First-principles data

Within DFT (r2SCAN), Mo3Si [Pm-3n] (Cr3Si-type structure, in tension along [111], other stresses relaxed) is found to have a length of the most stretched Mo–Si bond at 12.5% tensile strain of 2.914 angstrom, a length of the most stretched Mo–Si bond at 15% tensile strain of 2.953 angstrom, a length of the most stretched Mo–Si bond at 17.5% tensile strain of 2.991 angstrom, a length of the most stretched Mo–Si bond at 20% tensile strain of 3.028 angstrom, a length of the most stretched Mo–Si bond at 22.5% tensile strain of 3.065 angstrom and a length of the most stretched Mo–Si bond at 25% tensile strain of 3.100 angstrom.